r2SCAN run on BaNb4O6 (P4/mmm, No. 123) finished: calculated bandgap = 0.00 eV
r²SCAN+rVV10 run on Cs3InSb2 (Ibam, No. 72) finished: theoretical density = 4.54 g cm⁻³, energy above the lowest-energy combination of other phases = -3 meV per atom, atomization energy per atom = 2.36 eV atom⁻¹
r2SCAN run on SrYScHf2N5 (R3m, No. 160) finished: net magnetization = 0.00 μB/atom
r²SCAN+rVV10 run on Al3AsS3 (C2221, No. 20) finished: net magnetization = 0.00 μB/atom
r2SCAN run on TiW2MnFe5Al3(100) surface (I-4m2, No. 119), nonmagnetic calculation finished: surface energy σ = 3.24 J/m²
r2SCAN run on alpha'-Sr2SiO4 (Pnma) finished: formation energy = -3.29 eV atom⁻¹ [experiment: formation enthalpy -2305 kJ/mol, or -3.413 eV/atom (orthorhombic, 298 K)]
r2SCAN run on Cs2Na10Pt13Cu10 (C2/m) finished: formation energy = -0.23 eV atom⁻¹
the study of doping limits (r²SCAN, against HSE06's band edges) run on orthorhombic Ca2Si (Pnma, No. 62) finished: Fermi-level limit for hole doping, measured upward from the top of the valence band = -0.32 eV, n-type doping limit below the CBM = -0.69 eV
r²SCAN+rVV10 run on Ta12SnSe3(001) surface (P4mm, No. 99) finished: surface energy σ = 0.34 J/m²
r²SCAN+rVV10 run on Ca7Ge2S6 (R-3m, No. 166) finished: formation energy = -2.11 eV atom⁻¹
r2SCAN run on Ba2Pt3Ag6Cd8(01-11) surface (R-3m, No. 166) finished: surface energy σ = 0.77 J/m²
HSEsol run on PbCu16Zn8Si7Te32 (P-42m, No. 111) finished: net magnetization = 0.00 μB/atom
r²SCAN+rVV10 run on GdIn11Ge6Te35Se (P1, No. 1) finished: incompressibility = 12 GPa
r²SCAN+rVV10 run on Sr2Ca3V3O13 (P-1, No. 2) finished: hole polaron level depth (ε_pol − E_VBM) = 2.34 eV, self-trapping energy E_ST of a hole = 1.25 eV
r²SCAN+U, with HSE06's ε∞ run on trirutile NiTa2O6 finished: highest Γ-point phonon frequency including LO–TO splitting = 886 cm⁻¹
r2SCAN run on Ti5Si3N (P63/mcm, No. 193) finished: net magnetization = 0.00 μB/atom
r²SCAN+rVV10 run on KNa(HNO3)4(NO3)2 (P1, No. 1) finished: theoretical density = 2.13 g cm⁻³, energy above the lowest-energy combination of other phases = 14 meV per atom, atomization energy per atom = 3.73 eV atom⁻¹
r2SCAN run on RbLaZr7O16 (R3, No. 146) finished: net magnetization = 0.00 μB/atom
r2SCAN run on YHf2N3(01-12) surface (P-3m1, No. 164) finished: surface energy σ = 1.54 J/m²
r2SCAN run on W5Si3 (P4/nmm, No. 129) finished: smallest principal plasma frequency = 1.81 eV, maximum plasma frequency over all directions = 3.15 eV, plasma energy along the a direction = 3.15 eV, ω_p,b = 3.15 eV, c-axis plasma energy ħω_p = 1.81 eV, rms group velocity of electrons at the Fermi energy = 3.87 10⁵ m/s
r²SCAN, from the Fermi surface run on L10 CoPt finished: mean plasma frequency = 6.98 eV
revTPSS run on Ni2Ge (P4/nmm, No. 129) finished: theoretical density = 8.84 g cm⁻³, electronic DOS g(E_F) = 0.28 per eV per atom
r²SCANh run on Bi2CdGeO6 (Pc) finished: calculated bandgap = 2.96 eV
r2SCAN run on Al3NbO4(PO4)2 (C2, No. 5) finished: theoretical density = 2.80 g cm⁻³, energy above the lowest-energy combination of other phases = 50 meV per atom, atomization energy per atom = 6.11 eV atom⁻¹